Calculated properties

Ge migration along the fcc Rh Σ11 (113)[11̄0] symmetric tilt GB | PBEsol (remark: the same calculation in r2SCAN missed its lab check) | E_segr vs the solute in its ground-state site in bulk Rh (<0 = bound): -0.32 eV
diffusive transport of cobalt along the Rh(111)/TiN(111) coincidence interface (TiN terminated by Ti), matched at 16:13 surface cells, rotated by 13.9°, TiN strained by -0.4% and -0.4% | r2SCAN (remark: this method missed its lab check; an idealized interface) | E_segr vs the solute in its ground-state site in bulk Rh (<0 = bound): -0.02 eV